Computed values

Calculations on the aqueous cleavage of the Ge-Si bond of Ge(SiH3)3-SiH3 (a cluster model of SiGe) by NH2O⁻ (3 further explicit waters, etchant at 1 mol/L, direct path with no adduct) with ωB97M-V/SMD//B3LYP-D4 (remark: this method missed its lab check; no saddle was found, so a constrained structure stands in for it) yield an electronic energy of TS1 relative to separated reactants, Ge–O forming and Ge–Si breaking of 88.1 kJ mol⁻¹.